Simulation summary

crystal, symmetry, functional, energy of formation [eV per atom]
LiLuOF₂, "P4/nmm, tetragonal", r2SCAN, -3.70
ScMoBr₆, "Pmma, orthorhombic", r²SCAN+U, -1.39
K₂NaCrF₆, "Fm3̄m, cubic", r2SCAN, -3.17
TlCuAu₂S₂, "C2/m, monoclinic", HSE06, -0.26
quadruple perovskite LaCu₃V₄O₁₂, -, r2SCAN, -2.28
LiCr₂Cl₆, "C2, monoclinic", r²SCAN+U, -1.48
Cs₂Cd₃GeAs₄, "C222, orthorhombic", r²SCAN+rVV10, -0.40
NaFeOF₂, "Pna2₁, orthorhombic", r²SCAN+U, -2.42
Mg₂AgTl, "Cmcm, orthorhombic", r2SCAN, -0.04
KBiP₂S₆, "P2₁, monoclinic", PBE, -0.53
MgBeH₄, "Cmcm, orthorhombic", r²SCANh, -0.17
NaCdAs, "Pnma, orthorhombic", PBE, -0.39